## Zr6MnBi2 in P-62m
DFT-r2SCAN results
minimum Zr–Mn interatomic distance: 2.67 Å
minimum Zr–Bi interatomic distance: 3.06 Å

## YMoN3 in P2_1/m
DFT-r2SCAN results
hole effective mass at 9° from the c axis: 0.45 m₀
hole eff. mass (b direction): 1.2 m₀
hole mass 9° off the bc-plane normal: 5.2 m₀